Compound & Space group & Method & Remark & ΔE$_{f}$ [eV/atom] \\
\hline
zirconium gallium silicide ZrGaSi$_{2}$ & I4/mmm, no. 139 & DFT (PBEsol) & - & -0.39 \\
TiNbGe & Pmm2 & DFT (PBEsol) & - & -0.58 \\
tin platinum sulfide Sn$_{2}$PtS$_{6}$ & P-31m, no. 162 & rev-vdW-DF2 & - & -0.53 \\
intermetallic TiAg$_{2}$ & P6/mmm, no. 191 & optB88-vdW & doubtful: it includes the strain energy of another functional's geometry & 0.11 \\
cobalt tin germanide Co$_{3}$Sn$_{2}$Ge$_{2}$ & Immm, no. 71 & PET-OMat-S (machine-learned potential) & - & 0.02 \\
intermetallic MgRuGa & Pmmm, no. 47 & SOGGA & - & -0.14 \\
intermetallic CaPtAu$_{2}$ & P4/mmm, no. 123 & BLYP & - & -0.68 \\
Cd7S5SeTe & R3m & DFT (LDA) & doubtful: it includes the strain energy of another functional's geometry & -0.51 \\
intermetallic AuPd & I4$_{1}$/amd, no. 141 & hybrid DFT (HSE06) & doubtful: it includes the strain energy of another functional's geometry & -0.15 \\
Al$_{2}$In$_{3}$AsN$_{2}$P$_{2}$ & Cm, no. 8 & SG4 & - & -0.20 \\
Cd$_{2}$MgSTe$_{2}$ & Cm, no. 8 & DFT (PBEsol) & - & -0.62 \\
Ga7P4As2Sb & R3m & PET-OMat-S (machine-learned potential) & - & -0.32 \\